AgSnSb (P3m1), +1% biaxial strain in the (0001) plane; HSE12s; calculated energy gap 0.00 eV
ordered CdS0.5Te0.5 (I-42d); r2SCAN meta-GGA; hole conductivity effective mass (directional harmonic mean) 0.284 m_e
PbFCl-type gadolinium oxychloride; DFT-LDA; highest spin magnetic moment among all atomic sites 6.886 μB
Pb3ZnSe2Te2 (Pmm2), on the lattice of Hg3ZnSe2Te2; AM05; N(E) within ~0.2 eV of EF 0.410 states/eV per atom